We ran r2SCAN on Lu3AlO6 (R-3) and found that its modulus of elasticity in shear is 80 GPa and its modulus of elasticity is 209 GPa. We ran r2SCAN on CsNdZnTe<sub>3</sub> (Cmcm, no. 63) and found that its modulus of elasticity in shear is 10 GPa and its modulus of elasticity is 25 GPa. When Al8C3N4 (R3m) is calculated with r2SCAN, the modulus of elasticity in shear is 127 GPa and the modulus of elasticity is 310 GPa. We ran r2SCAN on Ti<sub>4</sub>ReN<sub>5</sub> (I4/m, no. 87) and found that its modulus of elasticity in shear is 119 GPa and its modulus of elasticity is 317 GPa. We ran r2SCAN on ZrAs2 (Pnnm) and found that its modulus of elasticity in shear is 71 GPa and its modulus of elasticity is 175 GPa. We ran r2SCAN+rVV10 on gallium antimonate (Pnc2, no. 30) and found that its modulus of elasticity in shear is 107 GPa and its modulus of elasticity is 277 GPa. We ran r2SCAN on Pt3Ti2Ta2O12 (Pn-3) and found that its modulus of elasticity in shear is 86 GPa and its modulus of elasticity is 230 GPa. When AgAl<sub>2</sub>O<sub>4</sub> (P2<sub>1</sub>/m, no. 11) is calculated with r2SCAN, the modulus of elasticity in shear is 55 GPa and the modulus of elasticity is 144 GPa. We ran PBEsol on Zr<sub>2</sub>Te (P4/nmm, no. 129) and found that its modulus of elasticity in shear is 45 GPa and its modulus of elasticity is 113 GPa. We ran r2SCAN on AgNb<sub>3</sub>Se<sub>6</sub> (Cmc2<sub>1</sub>, no. 36) and found that its modulus of elasticity in shear is 20 GPa and its modulus of elasticity is 52 GPa. When CuSc<sub>4</sub>Nb<sub>5</sub>O<sub>20</sub> (P2/c, no. 13) is calculated with r2SCAN, the modulus of elasticity in shear is 69 GPa and the modulus of elasticity is 184 GPa. When Cs<sub>4</sub>MgAl<sub>3</sub>Si<sub>4</sub> (P-42m, no. 111) is calculated with r2SCAN, the modulus of elasticity in shear is 14 GPa and the modulus of elasticity is 32 GPa.